Simulation summary

When the (100) surface of Rb2CdF2Cl2 (space group I4/mmm) (6.9 Å film) is calculated with HISS, the calculated band gap is 5.62 eV.